We ran ωB97X-D3(BJ) on gaseous WCl4(NH2)⁺ (singlet, cation of: amidotetrachlorotungsten) and found that its ZPVE is 0.902 eV, its harmonic wavenumber of the lowest-frequency vibration is 76 cm-1 and its highest harmonic vibrational frequency is 3669 cm-1. When gaseous As4 (name: tetraarsenic) is calculated with ωB97X-D3(BJ), the ZPVE is 0.109 eV. When gaseous Zr(OtBu)⁻ (triplet, anion of: (tert-butoxo)zirconium) is calculated with ωB97X-D3(BJ), the ZPVE is 3.397 eV. When gaseous HfCl3(OPh) (name: trichloro(phenoxo)hafnium) is calculated with ωB97X-D3(BJ), the ZPVE is 2.697 eV. We ran ωB97X-D3(BJ) on gaseous MnO (name: manganese monoxide) and found that its ZPVE is 0.057 eV and its harmonic wavenumber (ωe) is 917 cm-1. We ran ωB97X-D3(BJ) on gaseous SbOCl3 (name: trichlorooxoantimony) and found that its ZPVE is 0.180 eV, its harmonic wavenumber of the lowest-frequency vibration is 120 cm-1 and its highest harmonic vibrational frequency is 900 cm-1. When gaseous Ni(dmap)⁻ (triplet, anion of: (1-dimethylamino-2-propoxo)nickel) is calculated with ωB97X-D3(BJ) (remark: a ground state's spin is unsure), the ZPVE is 4.667 eV. When gaseous BMe2(AsH3)⁺ (singlet, cation of: (arsine)dimethylboron) is calculated with ωB97X-D3(BJ), the ZPVE is 2.781 eV. When gaseous NiF(dmamp) (name: (1-dimethylamino-2-methyl-2-propoxo)fluoronickel) is calculated with ωB97X-D3(BJ), the ZPVE is 5.556 eV. We ran ωB97X-D3(BJ) on gaseous P(vinyl)⁺ (doublet, rearranged, cation of: vinylphosphorus) and found that its ZPVE is 1.138 eV, its harmonic wavenumber of the lowest-frequency vibration is 180 cm-1 and its highest harmonic vibrational frequency is 3251 cm-1. When gaseous InEt (name: ethylindium) is calculated with ωB97X-D3(BJ), the ZPVE is 1.718 eV, the harmonic wavenumber of the lowest-frequency vibration is 130 cm-1 and the highest harmonic vibrational frequency is 3090 cm-1. We ran ωB97X-D3(BJ) on gaseous GeCl2(NH3)⁺ (doublet, cation of: amminedichlorogermanium) and found that its ZPVE is 1.155 eV, its harmonic wavenumber of the lowest-frequency vibration is 92 cm-1 and its highest harmonic vibrational frequency is 3541 cm-1.